- unsupported (111) nanosheet comprising 8 cationic layers of orthorhombic Pca21-Hf0.5Zr0.5O2, polar axis c, Hf and Zr in alternate planes, with 4 × (O replaced by 2 F) on each face per 45 Å² cell: one-shot HSE06 on r2SCAN+rVV10 orbitals and geometries (remark: not checked against measurements; the k-mesh can miss a band edge) EA (bulk band edge, positive polar face) 2.77 eV, bulk-based EA of the negatively polarized surface 5.58 eV
- vacuum-separated ZrO2 (-111) slab containing 5 cation layers and constructed from the monoclinic structure (space group P21/c), with 1 × (3 O replaced by 2 N) on each face per 44 Å² cell: one-shot HSE06 on r2SCAN+rVV10 orbitals and geometries (remark: not checked against measurements; the k-mesh can miss a band edge) electron affinity from the bulk CBM, averaged over both surfaces 1.68 eV
- freestanding HfO2 membrane with (001) faces and 6 cation layers, derived from the tetragonal P42/nmc polymorph, indexed on a 3.6 × 3.6 × 5.2 Å cell, at +1.5% biaxial strain, bare: r2SCAN+rVV10 (remark: not checked against measurements; it may have no barrier to the lower form; only metastable; the k-mesh can miss a band edge) electron affinity from the bulk CBM, averaged over both surfaces 3.09 eV